r²SCAN with spin–orbit coupling run on Sr3SeS2 in Immm, electrons finished: Seebeck coefficient at 900 K (doping 1e+18 per cm³) = -637 μV/K, Seebeck coefficient at 900 K (doping 1e+19 per cm³) = -439 μV/K, Seebeck coefficient at 900 K (doping 1e+20 per cm³) = -245 μV/K, Seebeck coefficient at 900 K (doping 1e+21 per cm³) = -88 μV/K
r²SCAN with spin–orbit coupling run on Mg2ScO2(BO3) in Pbam, holes finished: highest power factor over relaxation time (300 K) = 10 ×10¹⁰ W/(m K² s), highest power factor over relaxation time (600 K) = 17 ×10¹⁰ W/(m K² s), highest power factor over relaxation time (900 K) = 22 ×10¹⁰ W/(m K² s)
HSE06 with spin–orbit coupling run on rubidium arsenide (Rb3As) in P6_3/mmc, positive charge carriers (holes) finished: Seebeck coefficient at 900 K (doping 1e+18 per cm³) = -192 μV/K, Seebeck coefficient at 900 K (doping 1e+19 per cm³) = -189 μV/K, Seebeck coefficient at 900 K (doping 1e+20 per cm³) = 165 μV/K, Seebeck coefficient at 900 K (doping 1e+21 per cm³) = 214 μV/K
DFT-r2SCAN run on Au1 O1 in C2/c, at 300 K finished: lattice thermal conductivity (a) = 18 W/(m K), lattice thermal conductivity (b) = 7.0 W/(m K), lattice thermal conductivity (c) = 21 W/(m K)
r²SCAN+rVV10 run on Ba1 In2 Te4 in P4/nbm, at 600 K finished: median free path (heat carriers) = 18 nm, median speed (heat carriers) = 1.4 km/s, median lifetime (heat carriers) = 11 ps
DFT-r2SCAN run on Ba3SrN2F2 in Cm finished: highest phonon frequency = 452 cm-1, highest longitudinal phonon frequency at gamma = 451 cm-1, mean phonon frequency = 158 cm-1, Debye temperature of the mean phonon frequency = 303 K, widest phonon gap = 0 cm-1, zero point energy = 29.4 meV/atom
DFT-r2SCAN run on barium pyrovanadate (Ba2V2O7) in P-1, at 600 K finished: lattice thermal conductivity within one 100 nm grain (a) = 0.71 W/(m K), lattice thermal conductivity within one 100 nm grain (b) = 0.69 W/(m K), lattice thermal conductivity within one 100 nm grain (c) = 0.85 W/(m K)
r²SCAN with spin–orbit coupling run on alpha-NaFeO2-type SrHfN2, electrons in the conduction band (remark: The undoped crystal's own electrons and holes change the coefficient by 10 μV/K or more up to 10¹⁸ per cm³ at 600 K and up to 10¹⁹ at 900 K, and the second set's often at heavier doping and lower temperature too. Those values hang on the gap, and on giving electrons and holes the same relaxation time. r2SCAN usually makes a gap too narrow. HSE06 gives these bands a gap of 1.13 eV) finished: Seebeck coefficient at 300 K (doping 1e+18 per cm³) = -458 μV/K, Seebeck coefficient at 300 K (doping 1e+19 per cm³) = -264 μV/K, Seebeck coefficient at 300 K (doping 1e+20 per cm³) = -100 μV/K, Seebeck coefficient at 300 K (doping 1e+21 per cm³) = -25 μV/K
DFT-r2SCAN run on B6 Ca1 O18 Sr6 Zr1 in R-3 (remark: without LO-TO splitting) finished: highest zone-center phonon frequency = 1352 cm⁻¹
r²SCAN with spin–orbit coupling run on C18H6Mg3O12 in R-3, electrons in the conduction band finished: Seebeck coefficient at 300 K (doping 1e+18 per cm³) = -745 μV/K, Seebeck coefficient at 300 K (doping 1e+19 per cm³) = -547 μV/K, Seebeck coefficient at 300 K (doping 1e+20 per cm³) = -348 μV/K, Seebeck coefficient at 300 K (doping 1e+21 per cm³) = -142 μV/K
r²SCAN+U and HSE06 run on Co3 Mg2 O8 in P6_3mc finished: highest polar longitudinal frequency = 766 cm-1
PBEsol with spin–orbit coupling run on CaCu5-type SrPt5 finished: resistivity at 300 K = 23 μΩ cm
DFT-r2SCAN run on LuCuS2 in P3m1 (remark: signs depend on the cell's orientation) finished: second-harmonic coefficient (d33) = -46.9 pm/V, second-harmonic coefficient (d31) = 9.55 pm/V, second-harmonic coefficient (d22) = 2.38 pm/V
DFT-r2SCAN run on BaPd(PO4)2 in R-3 finished: rms displacement along one axis at 0 K (Ba) = 0.040 Å, rms displacement along one axis at 0 K (Pd) = 0.030 Å, rms displacement along one axis at 0 K (P) = 0.039 Å, rms displacement along one axis at 0 K (O) = 0.058 Å
HSE06 with spin–orbit coupling run on Ba4 In1 O8 Ta1 in Cmmm, electrons in the conduction band finished: highest power factor over relaxation time (with a coefficient of at least 100 microvolt per K, 300 K) = 6.4 ×10¹⁰ W/(m K² s)
DFT-r2SCAN run on Hg1 Li1 O4 P1 in P-42_1m (remark: signs depend on the cell's orientation) finished: piezoelectric stress coefficient (e14) = -0.18 C/m², piezoelectric stress coefficient (e36) = -0.14 C/m²
HSE06 with spin–orbit coupling run on yttrium indium oxide (YInO3) in P6_3cm, positive charge carriers (holes) finished: Seebeck coefficient at 300 K (doping 1e+18 per cm³) = 728 μV/K, Seebeck coefficient at 300 K (doping 1e+19 per cm³) = 530 μV/K, Seebeck coefficient at 300 K (doping 1e+20 per cm³) = 334 μV/K, Seebeck coefficient at 300 K (doping 1e+21 per cm³) = 157 μV/K
r²SCAN+U and HSE06 run on lithium vanadium pyrophosphate (LiVP2O7) in P2_1 finished: static dielectric constant = 7
DFT-r2SCAN run on As2 Sr1 Zn2 in P-3m1 finished: band edge's slope at 300 K (valence edge at a fixed lattice) = 0.02 meV/K, band edge's zero point shift (valence edge at a fixed lattice) = 16 meV, band edge's shift at 300 K (valence edge at a fixed lattice) = 19 meV
r²SCAN with spin–orbit coupling run on Cu3 O1 P1 Se3 in Cm, positive charge carriers (holes) (remark: The undoped crystal's own electrons and holes change the coefficient by 10 μV/K or more up to 10¹⁸ per cm³ at 600 K and up to 10¹⁹ at 900 K, and the second set's often at heavier doping and lower temperature too. Those values, of which some even have their sign reversed, hang on the gap, and on giving electrons and holes the same relaxation time. r2SCAN usually makes a gap too narrow. HSE06 gives these bands a gap of 1.28 eV) finished: highest power factor over relaxation time (with a coefficient of at least 100 microvolt per K, 600 K) = 12 ×10¹⁰ W/(m K² s)
r²SCAN with spin–orbit coupling run on KNaO in P4/nmm, electrons finished: Seebeck coefficient at 600 K (doping 1e+18 per cm³) = -461 μV/K, Seebeck coefficient at 600 K (doping 1e+19 per cm³) = -266 μV/K, Seebeck coefficient at 600 K (doping 1e+20 per cm³) = -102 μV/K
DFT-r2SCAN run on Cu4Si in I4/m finished: superconducting temperature at other mu star (0.10) = 0.00 K, superconducting temperature at other mu star (0.16) = 0.00 K
r²SCAN+rVV10 run on Cu2 Ge1 Hg1 S1 Te3 in Cm (remark: may be too low, without LO-TO splitting) finished: highest phonon frequency = 329 cm-1
DFT-r2SCAN run on scheelite-type lutetium orthovanadate in I4_1/a, at 300 K finished: lattice thermal conductivity within one 100 nm grain (a) = 4.5 W/(m K), lattice thermal conductivity within one 100 nm grain (b) = 4.5 W/(m K), lattice thermal conductivity within one 100 nm grain (c) = 3.8 W/(m K)